Crystal; Symmetry; Case; Method; Computed band gap [eV]; experiment
trigonal In2GaAsSb2(11-20) slab; P3m1; 9.0 Å thick film; PBE; 0.77; -
InGa2SbAs2; P3m1; (11-20) surface, 10.7 Å film; AM05; 0.76; -
HfZr2S6; -; isolated sheet; PBE0@PBE; 2.89; -
LaMnAs; -; slab model of the (100) surface, ~8 Å thick, indexed on the ordered crystal's axes; PBE; 0.00; -
ordered MgI1.25Br0.75; -; isolated sheet; HSE06@PBE; 4.72; -
AgTiGe; -; slab model of the (10-10) surface, roughly 12 angstroms thick, using the ordered phase's crystallographic axes, outermost silver atoms replaced by palladium; WC; 0.00; -
PbSnSeTe; R3m; (11-20) surface, 6.6 Å film; PBEsol; 0.34; -
tetragonal NbRu2Al; P4/mmm; -; MS2; 0.00; -
tetragonal TiO2 (titanium dioxide); P4_2/nmc; -; PBEsol; 2.40; TiO2 (anatase, I41/amd): band gap = 3.2 eV
Bi4Sb2Te9; C2/m; sheet, 2 layers; PBE+D3; 0.55; -
Pt3TeSe5; -; sheet; HSE06; 1.83; -
tetragonal NbVO4(110) slab; I4_1md; 9.4 Å thick film; PBEsol; 0.00; -